{"formula": "CrP2O7", "sg": "P21", "case": "start: HSE06", "xc": "spin-polarised G0W0 from HSE06", "separation between the conduction band edge and the lowest unoccupied d level in G₀W₀ starting from HSE06 [eV]": 0.00}